First-principles data

half-Heusler ThRhSb, (100) surface, top layer a half-occupied layer of Rh, then ThSb, from the bulk band edges by HSE06 => electron affinity (EA) 2.89 eV
β-PtO2 [Pnnm], (110) surface, top layer O, then O and 2 Pt, from the bulk band edges by r2SCAN => electron affinity (EA) 6.66 eV
Sr2MnWO6 [P21/c], (001) surface, top layer a half-occupied layer of Sr, then O, from the bulk band edges by HSE06 => electron affinity (EA) 0.55 eV
Mg2CdS3 [Fdd2], (100) surface, ending in Mg2CdS3 over Mg2CdS3, from the bulk band edges by r2SCAN => electron affinity (EA) 3.58 eV
inverse spinel Zn2SnO4 [Imma], (001) surface, top layer Sn2O4, then Zn, from the bulk band edges by HSE06 => electron affinity (EA) 3.82 eV [expt.: Zn2SnO4 (Fd-3m): electron affinity 4.1 eV]
TlTmTe2 [R-3m], (0001) surface, top layer a half-occupied layer of Tl, then Te, from the bulk band edges by r2SCAN+rVV10 (remark: 4f levels left out) => electron affinity (EA) 2.48 eV
La4O4Se2S [Amm2], (100) surface, top layer a half-occupied layer of LaO, then Se, from the bulk band edges by r2SCAN => electron affinity (EA) 2.79 eV
ErZnAsO [P4/nmm], (001) surface, ending in half a plane of Zn over As, from the bulk band edges by r2SCAN (remark: 4f levels left out) => electron affinity (EA) 3.26 eV